| crystal | case | theory | remark | binding energy (positive if bound) relative to 2 separate atoms of interstitial H 4.7 Å into the monoclinic HfO2 (Fermi level at the CBM of monoclinic HfO2) [eV] |
|---|---|---|---|---|
| O-deficient site (V_O) with 2 H added, close to the monoclinic HfO2(001)/a-SiO2 interface | z = 5.9 Å into m-HfO2, with z = 0 at interface 1 | HSE06 | one site in one model; an unsure charge correction; its depth differs with its charge; not checked against measurements | 1.05 |